Calculated properties

In2Ga2P3As (Cm); r2SCAN+D3(BJ); atomic volume: 23 Å^3/atom
ScNb2Si2 (P4/mbm); r2SCAN+D3(BJ)-ATM; atomic volume: 16 Å^3/atom
ordered Hf1.5Zr0.5Ni2GaSb (C2); PET-OMat-S (machine-learned potential); atomic volume: 18 Å^3/atom
CdPtSi (Pnma); PBEsol; atomic volume: 17 Å^3/atom